According to DFT-r2SCAN, a B antisite on the N site in BN (F-43m) (q = +2) (remark: such values missed their lab check, which had only other elements) has an initial-state B 1s BE shift vs. pristine bulk (one atom, 0.0 Å from defect center) of 0.66 eV, a boron 1s initial-state core-level shift (CLS) in binding energy with respect to the pristine crystal, for the one atom with the lower value among 2 inequivalent types 1.6 Å from the center of the defect of 0.13 eV, a B 1s BE shift vs. defect-free bulk in the initial-state approximation (single atom 1.6 Å from the defect centre, higher-valued of 2 environments at this distance) of 0.30 eV and a B 1s ΔBE (initial state, defective minus perfect crystal, 2-atom average at 2.0 Å from the defect center) of 1.79 eV.